First-principles data

Calculations on a neutral H interstitial in CdO in Fm-3m (32-atom cell) with GGA-PBE yield a maximum host-atom displacement of 0.197 Å.

Calculations on a neutral O vacancy (site 2 of 3) in Na14Mn2O9 in P-3 (25-atom cell) with r²SCAN yield a maximum host-atom displacement of 0.176 Å.

Calculations on a neutral F interstitial in lonsdaleite (C) in P63/mmc (72-atom cell) with r²SCAN yield a maximum host-atom displacement of 0.531 Å.

Calculations on a neutral Se self-interstitial (Se_i) in rhombohedral antimony(III) selenide (simulation box of 35 atoms) with PBE+D3(BJ) yield a maximum host-atom displacement of 1.166 Å.

Calculations on a neutral O interstitial in HfNbN2 in P3m1 (36-atom cell) with GGA-PBEsol yield a maximum host-atom displacement of 0.224 Å.

With GGA-PBE, we obtain for a neutral Si self-interstitial (Si_i) in monoclinic Si2CO6 in C2, #5 (simulation box of 36 atoms) a maximum host-atom displacement of 0.920 Å.

With GGA-PBEsol, we obtain for a neutral Cl self-interstitial (Cl_i) in orthorhombic LiCl (lithium chloride) in Immm, #71 ((110)-oriented, in-plane biaxial strain of +1.6%, supercell size 32 atoms) a maximum host-atom displacement of 1.166 Å.

Calculations on neutral N at an interstitial site (N_i) in hexagonal WRh3 in P63/mmc, #194 ((0001)-oriented, in-plane biaxial strain of +1%, supercell size 24 atoms) with GGA-PBE yield a maximum host-atom displacement of 0.133 Å.